Computed values

r2SCAN-L run on BaCrSe3 in Pm-3m (remark: not the ground state) finished: average DOS within approximately ±0.2 eV of the Fermi level = 0.787 states/eV per atom, spin polarization P close to the Fermi level = 43.47 %, largest on-site spin moment = 2.855 Bohr magnetons
DFT-PBEsol run on Sc2Se3 in Fddd, biaxial ε∥ = +1%, (001) plane finished: E(ε) − E(0) = 1.278 meV per atom, mean in-plane normal stress in the tension-positive convention = 1.065 GPa
BEEF-vdW run on O8Pd4Sr in R-3m, biaxial ε∥ = -3%, (0001) plane finished: volume per atom = 15.2 Å3/atom
PET-MAD-S 1.6 (machine-learned potential) run on CaLaSe2 in P4/mmm finished: volume per atom = 27.4 Å3/atom